ZnTa2O6 [P42/mnm], +1.5% uniaxial strain along [001] by r2SCAN meta-GGA → lowest optical phonon at the zone centre (negative if imaginary) 27.79 cm⁻¹, mean electronic relative permittivity 5.118, long-wavelength refractive index (mean over directions) 2.262, birefringence (extraordinary less ordinary index) 0.086
Ba2MgF6 [I4/mmm], -0.75% biaxial strain in the (001) plane by PBEsol+D3 → volume 14.4 Å³ per atom
CdBr2 [Fm-3m] by RPA@r2SCAN → formation energy -0.82 eV per atom [experimental value: CdBr2 (R-3m): formation enthalpy -1.092 eV/atom (298 K)]
TaNi5 [Cmmm], -0.75% biaxial strain in the (001) plane by GGA-PBEsol → density of states within about 0.2 eV of the Fermi level 0.798 states/eV per atom, energy relative to the unstrained cell 1.318 meV/atom, mean in-plane stress, positive in tension -2.397 GPa
MgCd2ZnO4 [Pmm2] by DD-r2SCANH → computed band gap 2.60 eV
Na2RuCl6 [R-3] by HISS → net magnetic moment 0.22 μB per atom
MgSc2GeO6 [R-3] by GGA-PBEsol → mean electron effective mass 1.05 electron masses
Ba2CN2F2 [P-3m1] by r2SCAN meta-GGA (remark: doubtful: two programs disagree under PBEsol) → lattice constant c 8.611 Å
Mg3Ca [Pm-3m] by HSEsol (remark: without LO-TO splitting) → highest zone-center phonon frequency 225 cm⁻¹
NiAuBi3 [P21/m], +6.75% shear strain between [010] and [001] by mBEEF → density of states within about 0.2 eV of the Fermi level 0.430 states/eV per atom
Hf4PtAg [P4/mmm] by HISS → elastic constant C33 165.3 GPa, elastic constant C44 81.89 GPa, Poisson's ratio (Hill average) 0.292, longitudinal speed of sound in a polycrystal 4.008 km/s, transverse speed of sound in a polycrystal 2.174 km/s, elastic Debye temperature 265.5 K
ordered GeS0.5Te0.5 [Cm] by HSE06 hybrid DFT → volume 24.4 Å³ per atom
W2GeC [P63/mmc] by r2SCAN meta-GGA → lowest optical phonon at the zone centre (negative if imaginary) 59.79 cm⁻¹
NaPtPS4 [I4/mcm], at 1.5 GPa by B1WC → computed smallest direct gap 2.783 eV
Ge5Si3 [Pm], +2.4% biaxial strain in the (001) plane by Tersoff (force field) → energy relative to the unstrained cell 13.68 meV/atom, mean in-plane stress, positive in tension 4.075 GPa
Ti2Ir [I4/mmm] by HSE06 hybrid DFT → volume 15.1 Å³ per atom